Simulation summary

1. Sc adatom on porous free-standing graphene lacking one six-atom ring, the 6 dangling-bond edge atoms each capped by one F, in its adsorbed configuration: r²SCAN+rVV10 (remark: the spin state depends on the k-mesh) Hirshfeld spin moment of Sc 0.00 μ_B, net spin moment 0.0 μ_B